## intact Si-O bond near the HfO2/Si interface on the (001) face, 0.1 Å into the Si from interface 2, the lower (001) face of Si against HfO2, total charge 0, reaction: Si-O + H2 → Si-H + H-O
r2SCAN+rVV10 results
remark: one path at one site in one model; the products have a lower arrangement; not checked against measurements
formation energy of the final state from the neutral site and gas-phase H2: 1.77 eV